DFT results

Crystal & Space group & Theory & Result \\
\hline
monoclinic Li$_{2}$YBiTe$_{4}$ & P2/m & PET-OMat-S (machine-learned potential) & modulus of rigidity (Hill average) 18.17 GPa; Hill Young's modulus E$_{H}$ 45.59 GPa; ν$_{VRH}$ 0.254; polycrystalline longitudinal elastic wave velocity v$_{l}$ 3.087 km/s; isotropic aggregate V$_{S}$ 1.772 km/s; Debye temperature (elastic) 189.7 K \\
cubic IrPTe & P2$_{1}$3 & PET-OMat-S (machine-learned potential) & modulus of rigidity (Hill average) 98.91 GPa; Hill Young's modulus E$_{H}$ 245.4 GPa; elastic stiffness constant C$_{11}$ 321.4 GPa; elastic stiffness constant C$_{12}$ 75.59 GPa; elastic stiffness constant C$_{44}$ 85.51 GPa; ν$_{VRH}$ 0.240 \\